Computed values

Task: estimate the r2SCAN+rVV10 with HSE06 band edges result for the CuCl(110)/CuAlS2(110) heterojunction.
Answer: ΔE_v (CuCl relative to CuAlS2) 0.00898 eV and ΔE_c (CuCl relative to CuAlS2) -0.763 eV

Task: estimate the r2SCAN+rVV10 with HSE06 band edges result for the trigonal GeO2(10-11)/Sr4As2O(001) heterojunction.
Answer: ΔE_v (GeO2 relative to Sr4As2O) -4.21 eV and ΔE_c (GeO2 relative to Sr4As2O) -0.523 eV

Q: What does r2SCAN+rVV10 with HSE06 band edges give for the LiI(100)/ZnRh2O4(100) heterojunction?
A: The ΔE_v (LiI relative to ZnRh2O4) is -0.194 eV and the ΔE_c (LiI relative to ZnRh2O4) is 1.84 eV.

Task: estimate the r2SCAN+rVV10 with HSE06 band edges result for the AgInO2(01-12)/AgScO2(01-12) heterojunction.
Answer: ΔE_v (AgInO2 relative to AgScO2) 0.113 eV and ΔE_c (AgInO2 relative to AgScO2) -1.79 eV

Task: estimate the r2SCAN+rVV10 with HSE06 band edges result for F-43m CdSe(110) on R-3m RbHoSe2(10-14) (remark: 4f levels left out).
Answer: ΔE_v (CdSe relative to RbHoSe2) -0.0515 eV and ΔE_c (CdSe relative to RbHoSe2) -1.23 eV

Task: estimate the r2SCAN+rVV10 with HSE06 band edges result for Fm-3m Xe(110) on Fdd2 Ag2O3(010).
Answer: ΔE_v (Xe relative to Ag2O3) -1.10 eV and ΔE_c (Xe relative to Ag2O3) 4.17 eV

Task: estimate the r2SCAN+rVV10 with HSE06 band edges result for the ZnTe(110)/Gd2Ti2O7(110) heterojunction (remark: 4f levels left out).
Answer: ΔE_v (ZnTe relative to Gd2Ti2O7) 2.99 eV and ΔE_c (ZnTe relative to Gd2Ti2O7) 0.533 eV

Q: What does r2SCAN+rVV10 with HSE06 band edges give for the TeO3(01-12)/LiCl(100) heterojunction?
A: The ΔE_v (TeO3 relative to LiCl) is -1.95 eV and the ΔE_c (TeO3 relative to LiCl) is -6.70 eV.